First-principles data

1. CuAu I, (101) slab, 19.9 Å film: r²SCAN+SOC density of states within about 0.2 eV of the Fermi energy 0.281 states/eV per atom
2. tetragonal Ti-Ga compound Ti2Ga5 in P4/mbm, tetragonal, (100) slab, 13.6 Å film: GGA-PBEsol density of states within about 0.2 eV of the Fermi energy 0.816 states/eV per atom
3. tetragonal Zr-Cu-Ga compound Zr4CuGa in P4/mcc, tetragonal, (101) slab, 6.1 Å film: r²SCAN+rVV10 density of states within about 0.2 eV of the Fermi energy 1.184 states/eV per atom
4. Y-Fe-Ga compound Y2FeGa6, thin (111)-oriented layer, about 15 Å thick (on the ordered crystal's own axes), with Al for the outermost Ga: r²SCAN density of states within about 0.2 eV of the Fermi energy 0.313 states/eV per atom, spin polarization P close to the Fermi level -11.68 %, highest spin moment of any atom 2.363 μB
5. tetragonal Pt-Ga-Sn compound Pt7Ga2Sn in I4/mmm, tetragonal, (100) slab, 6.1 Å film: mBEEF density of states within about 0.2 eV of the Fermi energy 0.552 states/eV per atom
6. tetragonal Y-Sc-Cu compound YScCu in I4mm, tetragonal: r²SCAN+D3(BJ)-ATM density of states within about 0.2 eV of the Fermi energy 1.111 states/eV per atom, Fermi velocity averaged over the Fermi surface 2.103 10⁵ m/s
7. tetragonal TiNbGe (titanium niobium germanide) in P4/nmm, tetragonal: r²SCAN density of states within about 0.2 eV of the Fermi energy 0.591 states/eV per atom
8. hexagonal MoRuGe (molybdenum ruthenium germanide) in P-6m2, hexagonal, (11-20) slab, 6.3 Å film: GGA-PBEsol density of states within about 0.2 eV of the Fermi energy 0.907 states/eV per atom
9. rhombohedral calcium ruthenium trioxide (CaRuO3) in R-3c, rhombohedral, (11-20) slab, 11.0 Å film: GGA-PBEsol density of states within about 0.2 eV of the Fermi energy 0.625 states/eV per atom, spin polarization P close to the Fermi level -4.40 %, highest spin moment of any atom 0.720 μB
10. Au3Sn2Bi2 in C2/m, (110) surface, 12.1 Å film: BEEF-vdW density of states within about 0.2 eV of the Fermi energy 0.444 states/eV per atom
11. FeCo5Zn2 in I4/mmm, (100) surface, 9.8 Å film: GGA-PBEsol density of states within about 0.2 eV of the Fermi energy 0.962 states/eV per atom, spin polarization P close to the Fermi level -58.26 %, highest spin moment of any atom 2.814 μB
12. HfNb2Sn in P21/m, (010) surface, 3.6 Å film: HSE density of states within about 0.2 eV of the Fermi energy 0.784 states/eV per atom
13. tetragonal Sc2Ti2Sn2N (scandium titanium tin nitride) in I4/mmm, tetragonal, (001) slab, 22.1 Å film: DFT-LDA density of states within about 0.2 eV of the Fermi energy 0.762 states/eV per atom
14. tetragonal Pt-Pd-Zn compound Pt4PdZn5 in P4/mmm, tetragonal: HSE density of states within about 0.2 eV of the Fermi energy 0.182 states/eV per atom
15. monoclinic Y-Cu-Zn compound Y3Cu2Zn4 in C2/m, monoclinic, (110) slab, 7.9 Å film: r²SCAN+SOC density of states within about 0.2 eV of the Fermi energy 0.844 states/eV per atom
16. monoclinic La2Ru2Ga2C (lanthanum ruthenium gallium carbide) in C2/m, monoclinic: r²SCAN density of states within about 0.2 eV of the Fermi energy 0.469 states/eV per atom
17. rhombohedral Ti-Cu-Al compound Ti2CuAl4 in R3m, rhombohedral, (11-20) slab, 7.0 Å film: HSE density of states within about 0.2 eV of the Fermi energy 0.490 states/eV per atom
18. orthorhombic Sc-Pd-Au compound ScPd4Au in Cmmm, orthorhombic: r²SCAN density of states within about 0.2 eV of the Fermi energy 0.344 states/eV per atom
19. tetragonal Mn-Au-Zn compound MnAuZn2 in I-4m2, tetragonal, (100) slab, 6.0 Å film: HSE density of states within about 0.2 eV of the Fermi energy 0.305 states/eV per atom, highest spin moment of any atom 4.591 μB
20. trigonal Ag-Cu-In compound Ag4CuIn in P3m1, trigonal, (11-20) slab, 8.8 Å film: HSE12 (remark: doubtful) density of states within about 0.2 eV of the Fermi energy 0.336 states/eV per atom
21. cubic Pd-Ag-Zn compound PdAgZn2 in Fm-3m, cubic, (110) slab, 6.5 Å film: r²SCAN density of states within about 0.2 eV of the Fermi energy 0.373 states/eV per atom
22. V3Mo2Ru in P4/mmm, (110) surface, 6.4 Å film: MS0 density of states within about 0.2 eV of the Fermi energy 0.980 states/eV per atom
23. HfTe2 in R-3m, sheet, 3 layers: rev-vdW-DF2 density of states within about 0.2 eV of the Fermi energy 0.277 states/eV per atom
24. tetragonal Mo-Cu compound MoCu in P4/mmm, tetragonal, (110) slab, 5.4 Å film: GGA-PBEsol density of states within about 0.2 eV of the Fermi energy 1.469 states/eV per atom